Calculated properties

Crystal	Space group	System	Method	Result
ordered Hf0.25Zr0.25Ti0.5N	Pmmm	(010)-plane biaxial strain: +1.6%	r2SCAN meta-GGA	softest optical mode frequency at q = 0 (negative if unstable) 68.08 cm^-1
Mn2AlO4	Imma	+1% biaxial strain in the (001) plane	DFT (PBE)	E(ε) − E(0) 1.638 meV per atom; average in-plane stress (tensile positive) 2.465 GPa
Hf4Cr2CN	P-3m1	-	DFT (PBE)	ρ 11.23 g/cm^3; ⟨dNN⟩ 2.417 Å; lattice parameter along the a axis 3.175 Å; c-axis lattice parameter 14.30 Å; mean distance between the hafnium site and the 3 closest atoms 2.268 Å
PtS2	-	atomically thin sheet	DFT (PBEsol)	electron affinity (EA) 4.59 eV
CuF2	Pbca	uniaxially strained by +1% along [100]	HSEsol	net spin moment 0.00 μB per atom
Ti2Nb3CN4	Immm	-	DFT (PBEsol)	longest center-to-vertex distance in the N coordination polyhedron 2.195 Å
Fe7Ni	P-6m2	-2% uniaxial strain along [0001]	EAM (force field)	E(ε) − E(0) 1.313 meV per atom; tension-positive uniaxial stress -1.908 GPa
A15 Mo3Ga	-	under 1.5 GPa	DFT (PBEsol)	electronic density of states near the Fermi level (within about 0.2 eV) 0.443 states/eV per atom